FeOCl [No. 84] by r2SCAN+rVV10 -> FM stabilisation energy against the most favourable competing order -325 meV per magnetic atom
Na3Mn3BiP2 [C2/m] by r2SCAN+rVV10 -> FM stabilisation energy against the most favourable competing order -455 meV per magnetic atom
LaVGe [I4/mmm] by r2SCAN -> FM stabilisation energy against the most favourable competing order -83 meV per magnetic atom
FeNbO4 [No. 18] by r2SCAN+rVV10 -> FM stabilisation energy against the most favourable competing order -199 meV per magnetic atom